DFT results

Calculations on MgZnO$_2$:W (space group Pmc2₁) with W substituting 12.5% of Zn, [W_Zn] = 2.6×10²¹ cm⁻³ (ordered alloy host, neutral dopants in a periodic supercell, lattice fixed at undoped r2SCAN values, C$_s$ site, without spin-orbit coupling) with HSE06 on r2SCAN geometries (remark: not checked against measurements; the host is distorted throughout the cell; another form is close in energy, and other methods may prefer it) yield a magnetic moment per dopant of 2 μB, a magnetic moment on W of 1.51 μB and a magnetic moment on W's neighbors of 0.10 μB.
With r²SCAN, we obtain for 3C-SiC (F-43m) with O on 6.25% of the Si sites (3.0×10²¹ cm⁻³) (periodic array of neutral dopants, at the undoped r2SCAN lattice, site symmetry mm2, no spin-orbit coupling) (remark: not checked against measurements) a magnetic moment per dopant of 2 μB, a magnetic moment on O of 0.13 μB and a magnetic moment on O's neighbors of 0.80 μB.
With r²SCAN, we obtain for InAlP$_2$:C (P-4m2, 12.5% of In sites, [C] = 1.4×10²¹ cm⁻³) (ordered alloy host, neutral dopants in a periodic supercell, lattice fixed at undoped r2SCAN values, C$_s$ site, without spin-orbit coupling) (remark: not checked against measurements; another form is close in energy, and other methods may prefer it) a magnetic moment per dopant of 1 μB, a magnetic moment on C of 0.35 μB and a magnetic moment on C's neighbors of 0.04 μB.
Calculations on Zn$_2$SnO$_4$ (P$_{4122}$), with 12.5% of Sn replaced by W (1.5 × 10^21 cm^-3) (non-SOC calculation, ordered array of neutral impurities, host at its undoped r2SCAN lattice constants) with HSE06 on r2SCAN geometries (remark: not checked against measurements) yield a magnetic moment per dopant of 2 μB, a magnetic moment on W of 1.56 μB and a magnetic moment on W's neighbors of 0.06 μB.
Calculations on P-4m2 GaAlAs$_2$ with 3.4×10²⁰ O atoms/cm³ occupying 1.56% of the As positions (ordered alloy, periodic array of neutral dopants, at the undoped r2SCAN lattice, site symmetry mm2, no spin-orbit coupling) with TASK on r2SCAN geometries (remark: not checked against measurements; another form is close in energy, and other methods may prefer it) yield a magnetic moment per dopant of 1 μB, a magnetic moment on O of 0.03 μB and a magnetic moment on O's neighbors of 0.34 μB.
With r2SCAN on r2SCAN+rVV10 geometries, we obtain for 2H-WS2 (P63/mmc) with Cl on 1.56% of the S sites (5.7×10²⁰ cm⁻³) (bulk layered crystal, periodic array of neutral dopants, at the undoped r2SCAN+rVV10 lattice, site symmetry m, no spin-orbit coupling) (remark: not checked against measurements; another form is close in energy, and other methods may prefer it) a magnetic moment per dopant of 1 μB, a magnetic moment on Cl of 0.08 μB and a magnetic moment on Cl's neighbors of 0.66 μB.
Calculations on 3C-SiC (F-43m) with Be on 1.56% of the Si sites (7.6×10²⁰ cm⁻³) (periodic array of neutral dopants, at the undoped r2SCAN lattice, site symmetry 3m, no spin-orbit coupling) with LAK on r2SCAN geometries (remark: not checked against measurements; another form is close in energy, and other methods may prefer it) yield a magnetic moment per dopant of 1.09 μB, a magnetic moment on Be of 0.04 μB and a magnetic moment on Be's neighbors of 0.42 μB.
Calculations on cerium-doped α-Ga$_2$O$_3$ (R-3c), 3.12% Ga-site substitution, 1.3×10²¹ cm⁻³ (non-SOC calculation, ordered array of neutral impurities, host at its undoped r2SCAN lattice constants) with TASK on r2SCAN geometries (remark: not checked against measurements; dopant states pin the Fermi level, so the carrier count is an estimate) yield a magnetic moment per dopant of 0.93 μB, a magnetic moment on Ce of 0.87 μB and a magnetic moment on Ce's neighbors of -0.04 μB.
With HSE06 on r2SCAN geometries, we obtain for c-Si (Fd-3m) containing 1.5×10²¹ Cd atoms per cm³ on lattice sites (3.12 at.%) (non-SOC calculation, ordered array of neutral impurities, host at its undoped r2SCAN lattice constants) (remark: not checked against measurements; unreliable, as the coarse k-mesh may polarize the carriers falsely; its carriers are neither clearly free nor bound) a magnetic moment per dopant of 2 μB, a magnetic moment on Cd of 0.20 μB and a magnetic moment on Cd's neighbors of 0.41 μB.
Calculations on P-4m2 Si$_3$Ge with 7.5×10²⁰ Mg atoms/cm³ occupying 2.08% of the Si positions (ordered alloy host, neutral dopants in a periodic supercell, site with 2 Si and 2 Ge neighbors, lattice fixed at undoped r2SCAN values, C$_{2v}$ site, without spin-orbit coupling) with LAK on r2SCAN geometries (remark: not checked against measurements; its carriers are neither clearly free nor bound) yield a magnetic moment per dopant of 1.59 μB, a magnetic moment on Mg of 0.05 μB and a magnetic moment on Mg's neighbors of 0.39 μB.
Calculations on cubic SrTiO$_3$ (Pm-3m) with W/(W+Ti) = 12.5% (2.1×10²¹ cm⁻³) (non-SOC calculation, ordered array of neutral impurities, host at its undoped r2SCAN lattice constants) with HSE06 on r2SCAN geometries (remark: not checked against measurements; unreliable, as the coarse k-mesh may polarize the carriers falsely) yield a magnetic moment per dopant of 1.38 μB, a magnetic moment on W of 0.53 μB and a magnetic moment on W's neighbors of -0.04 μB.
With LAK on r2SCAN geometries, we obtain for rutile-phase GeO$_2$ (space group P42/mnm) with 4.17% of the Ge atoms replaced by W (1.5×10²¹ cm⁻³) (periodic array of neutral dopants, undoped r2SCAN lattice, site symmetry mmm, no SOC) (remark: not checked against measurements; another form is close in energy, and other methods may prefer it) a magnetic moment per dopant of 2 μB, a magnetic moment on W of 1.54 μB and a magnetic moment on W's neighbors of 0.04 μB.
With LAK on r2SCAN geometries, we obtain for InAs (F-43m) with Sn on 1.56% of the As sites (2.8×10²⁰ cm⁻³) (periodic array of neutral dopants, at the undoped r2SCAN+rVV10 lattice, no spin-orbit coupling) (remark: not checked against measurements; its carriers are neither clearly free nor bound) a magnetic moment per dopant of 0.27 μB, a magnetic moment on Sn of 0.04 μB and a magnetic moment on Sn's neighbors of 0.02 μB.
Calculations on In$_2$O$_3$ (Ia-3) doped with rhenium to 9.5×10²⁰ cm⁻³ (3.12% of the indium sites) (dopants: neutral and periodic, site neighbors: 6 O, lattice: undoped r2SCAN, site symmetry: -3, SOC: off) with r²SCAN (remark: not checked against measurements) yield a magnetic moment per dopant of 3 μB, a magnetic moment on Re of 2.37 μB and a magnetic moment on Re's neighbors of 0.16 μB.
Calculations on hexagonal 2H-MoS$_2$ (P63/mmc) with S sites 2.08% occupied by F (7.7×10²⁰ dopants/cm³) (bulk van der Waals crystal, ordered neutral dopants, lattice fixed at undoped-host r2SCAN+rVV10 values, m (Cs) site, without spin-orbit coupling) with TASK on r2SCAN+rVV10 geometries (remark: not checked against measurements; another form is close in energy, and other methods may prefer it) yield a magnetic moment per dopant of 1 μB, a magnetic moment on F of 0.04 μB and a magnetic moment on F's neighbors of 0.95 μB.
With HSE06 on r2SCAN geometries, we obtain for AlN (P63mc) with Te on 6.25% of the N sites (3.0×10²¹ cm⁻³) (periodic array of neutral dopants, at the undoped r2SCAN lattice, no spin-orbit coupling) (remark: not checked against measurements; the structure may be peculiar to so small a cell) a magnetic moment per dopant of 1 μB, a magnetic moment on Te of 0.00 μB and a magnetic moment on Te's neighbors of 0.24 μB.